{"formula": "GdPt5", "sg": "P6/mmm", "xc": "GGA-PBEsol", "calculated E_gap [eV]": 0.00}
{"formula": "tetragonal Sr2HfNbO6", "sg": "P4/mmm, #123", "xc": "GGA-PBEsol", "V/N [A^3/atom]": 13.4}
{"formula": "B2 RhAl", "sg": "Pm-3m", "xc": "GGA-PBEsol", "near-Fermi-level density of states (DOS, window half-width ≈ 0.2 eV) [states/eV per atom]": 0.266, "Fermi-surface average of v_F [10⁵ m/s]": 5.692, "G_Hill [GPa]": 100.3, "VRH-averaged elastic modulus E [GPa]": 260.2, "elastic stiffness c11 [GPa]": 315.5, "elastic stiffness c12 [GPa]": 162.3}
{"formula": "rhombohedral FeIr", "sg": "R-3m, #166", "case": "(0001) biaxial strain, ε = +1.5%", "xc": "GGA-PBEsol", "maximum site-projected spin moment [μ_B]": 2.619, "strain energy per atom [meV per atom]": 10.40, "average of the two in-plane principal stresses (tension taken as positive) [GPa]": 8.541}